At the DFT-PBEsol level, Bi-site Ge (GeBi) in CuAu-type NaBi (on 1 of 16 sublattice sites) (remark: doubtful) shows a substitution energy of 0.7 eV. At the PET-OMat-S (machine-learned potential) level, Sn-site Ge (GeSn) in orthorhombic CFTS (Cu$_{2}$FeSnS$_{4}$) [Fmm2, No. 42] (on 1 of 4 sublattice sites) shows a substitution energy of 0.1 eV. At the DFT-PBE level, P-site Te (TeP) in tetragonal Y$_{2}$PCl$_{3}$ [P4/mmm, No. 123] (on 1 of 4 sublattice sites) (remark: doubtful: it includes the strain energy of another functional's geometry) shows a substitution energy of -0.9 eV. According to PET-OMAD-S (machine-learned potential), Ge-site As (AsGe) in rhombohedral Pd$_{4}$GeSi$_{3}$ [R3, No. 146] (on 1 of 4 sublattice sites) has a substitution energy of 0.5 eV. At the DFT (LDA) level, Sn-site Ge (GeSn) in tetragonal stannous fluoride (SnF$_{2}$) [P4$_{1}$2$_{1}$2, No. 92] (on 1 of 8 sublattice sites) (remark: doubtful: it includes the strain energy of another functional's geometry) shows a substitution energy of 0.6 eV. According to rSCAN, Zn substituting for Ni in CoNi3Si8 [Pm-3m] (1 in 6) (remark: doubtful: it includes the strain energy of another functional's geometry) has a substitution energy of 3.4 eV. At the MACE-MPA-0 (machine-learned potential) level, Sb-site Se (SeSb) (next to 1 Ga and 3 In) in monoclinic InGaSb$_{2}$ [Cm, No. 8] (+2% biaxial strain in the (11-20) plane (cubic {110}), 1 in 18 substituted) shows a substitution energy of -0.7 eV. According to DFT-PBEsol, Al-site Pb (PbAl) in cubic TiCo$_{4}$Al [F-43m, No. 216] (on 1 of 4 sublattice sites) has a substitution energy of 2.1 eV. At the PET-OMat-S (machine-learned potential) level, Ti-site Ta (TaTi) in anatase titanium dioxide (on 1 of 10 sublattice sites) shows a substitution energy of 0.4 eV. At the DFT (LDA) level, P-site S (SP) in cubic In$_{4}$N$_{3}$P [P-43m, No. 215] (on 1 of 4 sublattice sites) (remark: doubtful: it includes the strain energy of another functional's geometry) shows a substitution energy of -1.5 eV. At the DFT (LDA) level, S-site I (IS) in orthorhombic Ge$_{2}$SSe [Pmn2$_{1}$, No. 31] (on 1 of 8 sublattice sites) (remark: doubtful: it relaxed to a cell whose proportions differ from the given one's by over 8%) shows a substitution energy of 0.5 eV. At the DFT-PBE level, Co-site Al (AlCo) (next to 6 Co, 1 Ge and 6 Si) in rhombohedral Co$_{4}$GeSi$_{3}$ [R3, No. 146] (on 1 of 16 sublattice sites) (remark: doubtful: it includes the strain energy of another functional's geometry) shows a substitution energy of 2.0 eV.